We ran DFT (PBEsol) on a neutral magnesium vacancy (next to 1 In, 7 Mg and 5 Zn) in InZnMg₃ (space group No. 12) (30-atom cell, chemical potentials of the pure elements) and found that its formation energy is 0.66 eV.
We ran MACE-MPA-0 (machine-learned potential) on a neutral zinc vacancy (site 4 of 4) in Zn₄Cd₂S₅Se (space group No. 8) (36-atom cell, chemical potentials of the pure elements) and found that its formation energy is 3.19 eV.
When a neutral magnesium-on-yttrium antisite defect (12-fold site) in Sn₂YMg (space group No. 121) (32-atom cell, chemical potentials of the pure elements) is calculated with PET-MAD-S 1.6 (machine-learned potential), the formation energy is 2.20 eV.
When a neutral iron vacancy in Fe₂YBSi (space group No. 107) (25-atom cell, chemical potentials of the pure elements) is calculated with MACE-MPA-0 (machine-learned potential), the formation energy is 1.73 eV.
When a neutral iridium vacancy in C15 Ir₂Sc (24-atom supercell, Ir-rich conditions) is calculated with WC (remark: doubtful: it includes the strain energy of another functional's geometry), the formation energy is 2.20 eV.
When a neutral molybdenum vacancy (next to 8 W) in Mo₄W₃Ta (space group No. 47) (32-atom cell, chemical potentials of the pure elements) is calculated with r2SCAN meta-GGA, the formation energy is 3.81 eV.
When a neutral lithium interstitial defect in lanthanum ytterbium oxide (space group No. 62) (40-atom cell, chemical potentials of the pure elements) is calculated with TM (remark: doubtful: it includes the strain energy of another functional's geometry), the formation energy is 2.62 eV.
We ran DFT-LDA on a neutral O interstitial in K2Cd2STe2 (space group C2/m) (28-atom cell, from the pure elements) (remark: doubtful: it includes the strain energy of another functional's geometry) and found that its formation energy is -1.25 eV.
When a neutral fluorine vacancy in IrAg₂F₆ (space group No. 162) (27-atom cell, chemical potentials of the pure elements) is calculated with r2SCAN+rVV10 (remark: doubtful: it includes the strain energy of another functional's geometry), the formation energy is 3.86 eV.
We ran DFT (PBEsol) on a neutral vanadium vacancy in manganese pyrovanadate (space group No. 2) (66-atom cell, chemical potentials of the pure elements) and found that its formation energy is 6.30 eV.
When a neutral strontium vacancy in AgRuSrP (space group No. 129) (32-atom cell, chemical potentials of the pure elements) is calculated with DFT (PBEsol), the formation energy is 2.60 eV.
When a neutral tin-on-silver antisite defect (site 1 of 2) in SnInAg₆ (space group No. 187) (24-atom cell, chemical potentials of the pure elements) is calculated with r2SCAN meta-GGA (remark: doubtful), the formation energy is 0.77 eV.